Simulation summary

Task: estimate the r2SCAN result for In1 Sn1 (P4/mmm, tetragonal) (remark: doubtful).
Answer: mean Fermi velocity 11.83 10⁵ m/s

Task: estimate the HISS result for hexagonal close-packed aluminum (+1.6% uniaxial strain along [0001], other dimensions held).
Answer: mean Fermi velocity 16.95 10⁵ m/s and uniaxial stress, positive in tension 2.776 GPa

Task: estimate the HSE06 result for In1 Sn1 Zn2 (Fm$\bar{3}$m, cubic) (remark: doubtful).
Answer: mean Fermi velocity 9.197 10⁵ m/s

Q: What does r2SCAN give for Pt3 Ru1 (P4/mmm, tetragonal) (remark: doubtful)?
A: The mean Fermi velocity is 3.592 10⁵ m/s.

Task: estimate the optB88-vdW result for Ni1 Pd1 Sc2 (P4/mmm, tetragonal).
Answer: mean Fermi velocity 5.410 10⁵ m/s

Q: What does r2SCAN+SOC give for Pb1 Zr1 (Cmcm, orthorhombic) (remark: doubtful)?
A: The mean Fermi velocity is 2.936 10⁵ m/s.

Task: estimate the r2SCAN+SOC result for ordered ScTe$_{0.5}$S$_{0.5}$ (R3m, rhombohedral) (+2% biaxial strain in the (11-20) plane).
Answer: mean Fermi velocity 2.653 10⁵ m/s, energy relative to the unstrained cell 9.264 meV/atom and mean in-plane stress, positive in tension 3.414 GPa

Task: estimate the r2SCAN result for Ca2 Pd1 Pt1 (Fm$\bar{3}$m, cubic) (remark: doubtful).
Answer: mean Fermi velocity 5.688 10⁵ m/s

Q: What does HSE06 give for Bi1 Te3 (P4/mmm, tetragonal)?
A: The mean Fermi velocity is 13.91 10⁵ m/s.

Q: What does PBEsol give for Ga1 La2 Y1 (P4/mmm, tetragonal)?
A: The mean Fermi velocity is 3.082 10⁵ m/s, the shear modulus (Hill average) is 30.77 GPa, the Young's modulus (Hill average) is 75.49 GPa, the elastic constant C11 is 79.41 GPa, the elastic constant C12 is 18.89 GPa and the elastic constant C13 is 33.99 GPa.

Task: estimate the PBEsol result for Ba1 Cu1 Sr1 Zn1 (R3m, rhombohedral) (on the lattice of BaSrPtZn) (remark: doubtful).
Answer: mean Fermi velocity 3.929 10⁵ m/s

Task: estimate the LDA result for Ag1 Ga1 Mg2 (R3m, rhombohedral).
Answer: mean Fermi velocity 8.920 10⁵ m/s